DFT results

Ti(10-11) [P6_3/mmc]/CdCN2(01-12) [R-3m] interface / r2SCAN+rVV10 (remark: this method failed a lab check: work of separation) / separation work: 3.08 J/m^2
zirconium tin carbide MAX phase [#194] / r2SCAN+rVV10 / mean atomic volume: 17.9 A^3/atom
film of CuFeO2(01-12) [R-3m] on SrHCl(001) [P4/nmm] / r2SCAN+rVV10 with HSE06 band edges / valence-band edge of the film above that of the substrate: 0.957 eV / conduction-band edge of the film above that of the substrate: -2.37 eV
RuO2(100) [P4_2/mnm]/ZnSnSb2(110) [I-42d] interface / r2SCAN+rVV10 (remark: this method failed a lab check: work of separation) / separation work: 1.30 J/m^2
Ti3Ni2Zn3 [#189] / r2SCAN / formation energy per atom: -0.31 eV atom⁻¹
film of MgF2(100) [P4_2/mnm] on ZnWO4(010) [P2/c] / r2SCAN+rVV10 with HSE06 band edges / valence-band edge of the film above that of the substrate: -3.22 eV / conduction-band edge of the film above that of the substrate: 2.07 eV
Bi2Ir2O7(111) [Fd-3m] on top of Cu2CdSiS4(010) [Pmn2_1] / r2SCAN+rVV10 with HSE06 band edges (remark: this method failed a lab check: a barrier's change between two metals on one substrate) / Ec − EF at the interface: 0.704 eV / EF − Ev at the interface: 1.65 eV
Sn(100) [I4_1/amd]/CrB(021) [Cmcm] interface / r2SCAN+rVV10 / separation work: 3.23 J/m^2 / shortest interatomic distance across the interface: 2.63 Å / junction contact potential: -0.667 eV
interface of CdSe with MgTe0.6875S0.3125, strained to ZnTe (001) / HSE06 + spin-orbit coupling / conduction-band edge of the second layer above that of the first layer: 1.53 eV / valence-band edge of the first layer above that of the second layer: -0.221 eV / calculated energy gap of the first layer: 1.38 eV / calculated energy gap of the second layer: 2.69 eV
monolayer WS2 stacked on monolayer In2Se3-oct / r2SCAN+rVV10 with HSE06 band edges / conduction-band edge of the top layer above that of the bottom layer: 1.45 eV
FePt(100) [P4/mmm]/Cu2SnS3(010) [Cc] interface / r2SCAN+rVV10 / shortest interatomic distance across the interface: 2.25 Å / interface dipole: -0.864 eV
C(0001) [P6_3/mmc] on top of Ba2HfS4(001) [I4/mmm] / r2SCAN+rVV10 with HSE06 band edges (remark: this method failed a lab check: a barrier's change between two metals on one substrate) / Ec − EF at the interface: 1.19 eV / EF − Ev at the interface: 0.429 eV
monolayer LaOCl stacked on monolayer WSe2 / r2SCAN+rVV10 with HSE06 band edges (remark: this method failed a lab check: barrier for holes) / valence-band edge of the bottom layer above that of the top layer: 2.84 eV
Co3Ta on amorphous HfO2 / r2SCAN with HSE06 band edges (remark: a learned potential made the glass; doubtful) / EF − Ev at the interface: 3.84 eV
Pm-3m NdHg(100) on Ia-3 Mg3P2(100) / r2SCAN+rVV10 (remark: this method failed a lab check: work of separation) / separation work: 1.94 J/m^2
Ba3O [#67] / r2SCAN (remark: the magnetic order is undecided) / net magnetization: 0.12 μ_B/atom
Ga3Ni electrode on amorphous HfO2 / r2SCAN (remark: a learned potential made the glass) / vacuum WF of the gate electrode with the dielectric removed: 4.28 eV / W_sep (unrelaxed): 0.787 J/m^2
NdSb(100) [Fm-3m]/AlN(10-10) [P6_3mc] interface / r2SCAN+rVV10 / shortest interatomic distance across the interface: 2.69 Å / interface dipole: 0.599 eV
Si-terminated La2SiO5(010) (X1 oxyorthosilicate structure)–Ni(111) interface / r2SCAN+rVV10 (remark: this method failed a lab check: a work of adhesion's change between two substrates) / ideal work of separation (W_sep): 1.09 J/m^2 / interfacial work of adhesion (bounded above by 2γ of the metal): 1.09 J/m^2 / equilibrium contact angle: 124 degrees
film of GaSb(110) [F-43m] on CaPtO3(110) [Cmcm] / r2SCAN+rVV10 with HSE06 band edges / valence-band edge of the film above that of the substrate: 0.989 eV / conduction-band edge of the film above that of the substrate: -1.51 eV
I-42m Cu2CdSnS4(001) on F-43m AlP(110), fit 2 / r2SCAN+rVV10 with HSE06 band edges / valence-band edge of the film above that of the substrate: 0.691 eV / conduction-band edge of the film above that of the substrate: -0.504 eV
Si2CN4(100) [Aea2]/GeTe(11-20) [R3m] interface / r2SCAN+rVV10 / separation work: 0.629 J/m^2 / shortest interatomic distance across the interface: 1.91 Å / interface dipole: 0.957 eV
CaCl2(010) [Pnnm]/Ge(100) [Fd-3m] interface / r2SCAN+rVV10 / separation work: 0.404 J/m^2 / shortest interatomic distance across the interface: 2.58 Å / interface dipole: 0.500 eV
monolayer PtS2 stacked on monolayer TiNBr / r2SCAN+rVV10 with HSE06 band edges (remark: this method failed a lab check: barrier for holes) / valence-band edge of the bottom layer above that of the top layer: -0.0323 eV